Benchmark for η-Cu2In

### Lattice constant c
| source | value | notes |
|---|---|---|
| GGA-PBEsol | 5.27 Å | calculated |
| r²SCAN | 5.297 Å | calculated |
| GGA-PBE | 5.373 Å | calculated |
| measured | 5.249 Å | Ni2In type |

### Formation energy
| source | value | notes |
|---|---|---|
| PET-MAD-S 1.6 (machine-learned potential) | 0.067 eV/atom | calculated |
| optB88-vdW | 0.133 eV/atom | calculated |
| MS-PBEl | 0.059 eV/atom | calculated |
| rev-vdW-DF2 | 0.085 eV/atom | calculated |
| PET-OMAD-S (machine-learned potential) | 0.075 eV/atom | calculated |
| MACE-MPA-0 (machine-learned potential) | 0.098 eV/atom | calculated |
| RPA@r2SCAN | 0.002 eV/atom | calculated |
| GGA-PBE | 0.082 eV/atom | calculated |
| GGA-PBEsol | 0.065 eV/atom | calculated |
| SevenNet-l3i5 (machine-learned potential) | 0.08 eV/atom | calculated |
| r²SCAN | 0.061 eV/atom | calculated |
| PW91 | 0.107 eV/atom | calculated |
| PET-OMat-S (machine-learned potential) | 0.085 eV/atom | calculated |
| revPBE | 0.105 eV/atom | calculated |
| measured | -24 kJ/mol, or -0.0829 eV/atom | formation enthalpy, η |

### Lattice constant a
| source | value | notes |
|---|---|---|
| r²SCAN | 4.416 Å | calculated |
| GGA-PBE | 4.475 Å | calculated |
| GGA-PBEsol | 4.393 Å | calculated |
| measured | 4.27 Å | NiAs type |
| measured | 4.29 Å | NiAs type, room-temperature phase |